First-principles data

Calculations on a (111) slab of ZrCd3 [No. 221] (15.0 Å thick) with TM yield a density of states within about 0.2 eV of the Fermi level of 0.806 states/eV per atom. With HSE06, we obtain for Sc2Au3In [No. 164] a density of states within about 0.4 eV of the Fermi level of 0.400 states/eV per atom. With PBEsol, we obtain for Fr2KCl3 [No. 164] a bulk modulus of 15 GPa. Calculations on a (11-20) slab of BeCd2ZnS4 [No. 160] (7.7 Å thick) with vdW-DF2 yield a computed smallest direct gap of 1.933 eV.